formula & symmetry & system & method & electron affinity [eV] \\
\hline
trigonal CdPb₂Se₃ & P3̄m1, #164 & (101̄0)-oriented surface, film thickness 10.9 Å & DFT-PBEsol & 4.19 \\
monoclinic AlGaSSe₂ & Cc, #9 & (010)-oriented surface, film thickness 17.2 Å & DFT (r2SCAN) & 3.73 \\